DFT results

Within r²SCAN+rVV10 with HSE06 band edges, the Cu(001)/YPO4(100) interface is found to have a Schottky barrier Φn of 3.43 eV. Within r²SCAN+rVV10 with HSE06 band edges, V3Sn(100) [Pm-3n]/Sb2S3(100) [Pnma] (remark: this method failed a lab check: a barrier's change between two metals on one substrate) is found to have a Schottky barrier Φn of 0.71 eV and a Schottky barrier Φp of 1.08 eV. Within r²SCAN+rVV10 with HSE06 band edges, AuZn(100) [Pm-3m]/CdS(11-20) [P63mc] (remark: this method failed a lab check: a barrier's change between two metals on one substrate) is found to have a Schottky barrier Φn of 0.58 eV and a Schottky barrier Φp of 1.61 eV. the K(110)/Ca-terminated CaZrO3(010) interface was studied in r²SCAN+rVV10 with HSE06 band edges, where its Schottky barrier Φn equals 1.26 eV. Within r²SCAN with HSE06 band edges, Mo3Si on ZnTe(001) (remark: this method failed a lab check: a barrier's change between two contacts on one III–V crystal; this method failed a lab check: a barrier's change between two nitrides or other such compounds on Si or Ge) is found to have a Schottky barrier Φn of 1.21 eV and a Schottky barrier Φp of 0.75 eV. BeTe(110) contacted by Sm was studied in r²SCAN with HSE06 band edges (remark: this method failed a lab check: a barrier's change between two contacts on one III–V crystal; this method failed a lab check: a barrier's change between two nitrides or other such compounds on Si or Ge; 4f levels left out), where its Schottky barrier Φn equals 1.23 eV and its Schottky barrier Φp equals 1.18 eV. diamond(100) contacted by PdCu3 was studied in r²SCAN with HSE06 band edges (remark: this method failed its lab check), where its Schottky barrier Φn equals 4.37 eV and its Schottky barrier Φp equals 0.93 eV. Within r²SCAN+rVV10 with HSE06 band edges, La10Si8O3(10-10) [P6/mmm]/BaTiF6(01-12) [R-3m] (remark: this method failed a lab check: a barrier's change between two metals on one substrate) is found to have a Schottky barrier Φn of 0.42 eV and a Schottky barrier Φp of 6.22 eV.